According to DFT-r2SCAN, Bi1 Nb2 O7 Rb1 (Pmc21, no. 26) has a computed energy band gap of 3.05 eV.
At the r²SCAN with spin–orbit coupling level, K2MnF6 (P63mc) shows a MAE per unit volume of 0.023 MJ/m³, a magnetocrystalline energy of 0.018 meV per magnetic atom and a μ₀M_spin of 0.27 T.
At the DFT-r2SCAN level, SrTaRuAs2 (I-4m2) shows a N(E_F) with SOC of 0.50 per eV per atom.
At the r²SCAN+U+rVV10 shifted to the HSE06 gap level, KCoRhCl6 (C2) shows a photon energy hν at the 1 per micron onset of direct absorption of 3.57 eV, a computed offset of the absorption onset above the band gap of 0.14 eV, a photon energy hν at the 10 per micron onset of direct absorption of 3.65 eV, a linear absorption coefficient (direct transitions, 589 nm) of 0.00 per μm and an ideal solar cell efficiency for a 0.5 μm thick absorber with direct absorption only of 1.0 %.
At the r²SCAN+U level, Lu1 Mo1 O4 (C2/c, no. 15) shows an elastic stiffness constant C44 of 65.7 GPa, an elastic stiffness constant C55 of 98.8 GPa, an elastic stiffness constant C66 of 71.6 GPa, an elastic stiffness constant C15 of -2.1 GPa, an elastic stiffness constant C25 of -8.1 GPa and an elastic stiffness constant C35 of -17.0 GPa.
At the r²SCAN+U shifted to the HSE06 gap level, F8 Fe2 Mn1 (I-42m, no. 121) shows an ordinary-ray index of refraction at a wavelength of 589 nm of 1.73 and a n_c(589 nm) of 1.69.
According to r²SCAN+rVV10, In2Sn2Se5 (C2/m) has an E_hull of 116 meV atom⁻¹, an energy of cohesion of 3.33 eV atom⁻¹, a D_calc of 5.24 g/cm³ and a SOC-corrected formation energy of -0.466 eV atom⁻¹.
According to DFT-r2SCAN, Ga2 Ni1 Y8 (C2/m, no. 12) has a net magnetization of 0.00 μB/atom.